B3LYP-D4/C-PCM predicts that the second transition state in the aqueous oxidation of the Si-Si bond of SiH(OH)-Si on an edge of a ten-atom cage cut from silicon and capped with H, as on a (100) face (a cluster model of silicon) by HO2⁻ (3 further explicit waters, etchant at 1 mol/L, multistep oxidation; at this point: Si-O forms, Si-Si breaks, O-O breaks and H transfer) has a Si-Si distance (bond to the leaving group) of 2.520 Å and a magnitude of the imaginary frequency of 251 cm-1.
B3LYP-D4/C-PCM predicts that the second transition state in the aqueous oxidation of the Si-Si bond of SiH2(OH)-SiH3 (a cluster model of silicon) by peracetic acid (3 further explicit waters, etchant at 1 mol/L, multistep oxidation; at this point: Si-O forms, Si-Si breaks and O-O breaks) has a Si-Si distance (bond to the leaving group) of 2.418 Å and a magnitude of the imaginary frequency of 390 cm-1.
B3LYP-D4/C-PCM gives the intermediate in the aqueous oxidation of the Si-Si bond of SiH(OSiH3)(SiH3)-SiH3 (a cluster model of silicon's native oxide) by HO2⁻ (3 further explicit waters, etchant at 1 mol/L, multistep oxidation; at this point: adduct) a Si-Si distance (bond to the leaving group) of 2.365 Å.
B3LYP-D4/C-PCM gives the intermediate in the aqueous oxidation of the Si-Si bond of Si(OH)2-Si on an edge of a ten-atom cage cut from silicon and capped with H, as on a (100) face (a cluster model of silicon) by H2O2 (3 further explicit waters, etchant at 1 mol/L, multistep oxidation; at this point: adduct) a Si-Si distance (bond to the leaving group) of 2.390 Å.
B3LYP-D4/C-PCM predicts that the first transition state in the aqueous cleavage of the Si-Si bond of Si(SiH3)2F-SiH3 (a cluster model of silicon) by OH⁻ (3 further explicit waters, etchant at 1 mol/L, associative path; at this point: Si-O forms and H transfer) has a Si-Si distance (bond to the leaving group) of 2.343 Å, a magnitude of the imaginary frequency of 190 cm-1, a Si-O distance (forming bond) of 2.324 Å and an angle between the forming bond and the bond to the leaving group of 79 degrees.
B3LYP-D4/C-PCM gives the second transition state in the aqueous oxidation of the Si-Si bond of SiH2(SiH3)-SiH3 (a cluster model of silicon) by H2O2 (3 further explicit waters, etchant at 1 mol/L, multistep oxidation; at this point: Si-O forms, Si-Si breaks, O-O breaks and H transfer) a Si-Si distance (bond to the leaving group) of 2.441 Å, a magnitude of the imaginary frequency of 536 cm-1, a Si-O distance (forming bond) of 2.602 Å and an angle between the forming bond and the bond to the leaving group of 42 degrees.
B3LYP-D4/C-PCM predicts that the intermediate in the aqueous oxidation of the Si-Si bond of SiH2(OH)-SiH2OH (a cluster model of silicon) by HO2⁻ (3 further explicit waters, etchant at 1 mol/L, multistep oxidation; at this point: adduct) has a Si-Si distance (bond to the leaving group) of 2.355 Å.
B3LYP-D4/C-PCM gives the first intermediate in the aqueous cleavage of the Si-Si bond of SiH(OH)2-SiH3 (a cluster model of silicon) by HF2⁻ (3 further explicit waters, etchant at 1 mol/L, associative path; at this point: adduct) a Si-Si distance (bond to the leaving group) of 2.359 Å, a Si-F distance (new bond) of 1.777 Å and an angle between the new bond and the bond to the leaving group of 87 degrees.